With HSE06-D3(BJ)//r2SCAN+rVV10, we obtain for the reaction OH* + CF3COOH → O2CCF3* + H2O (surface group's replacement) on amorphous SiO2 with 4.1 OH per nm² (1.45 nm² cell) (remark: not checked against measurements; one patch of a glass that a learned potential made) an energy of adsorption before reaction, with negative values for bound states of -0.97 eV, a net reaction energy including product desorption, from separated reactants to separated products of 0.05 eV, an overall reaction energy at the best site found, separated reactants to separated products of -0.09 eV, a pre-desorption reaction energy, from separated reactants to adsorbed products of -0.46 eV and an E_des (product) of 0.52 eV.

Calculations on the reaction BCl3(g) → BCl2* + Cl* (dissociative adsorption; BCl2 goes to the Si rest atom and Cl to the Si adatom) at an adatom and the nearest rest atom (bare Si and bare Si) on clean Si(111)-2×2 with adatoms (computational cell spanning 1.54 nm^2) with RPBE//r2SCAN+rVV10 (remark: not checked against measurements) yield an energy change on reactant adsorption (adsorbed minus separated) of -0.44 eV and a reaction energy relative to the separated reactants of -1.32 eV.

With RPBE//r2SCAN+rVV10, we obtain for the reaction SiH4(g) → SiH3* + H* (dissociative adsorption; SiH3 goes to the Si atom and H to the Ge atom) at the two atoms of one dimer (bare Si and bare Ge) on clean Si0.5Ge0.5(001)-(2×1), coherently strained to the Si lattice constant (−2.0%) (2.36 nm² simulation cell) (remark: not checked against measurements; one random arrangement of the alloy) an energy of adsorption before reaction, with negative values for bound states of 0.23 eV and a reaction energy relative to the separated reactants of -1.22 eV.